First-principles data

Within G₀W₀@r²SCAN, CrSeI (Pmmn) (start: r²SCAN) is found to have a QP gap Eg from r2SCAN-based G0W0 of 1.26 eV, a G0W0/r2SCAN lowest spin-allowed direct bandgap of 1.27 eV, a CBM spin splitting (G0W0, r²SCAN starting point) of 1.24 eV and a valence band edge spin splitting (G0W0 on r2SCAN) of 0.20 eV.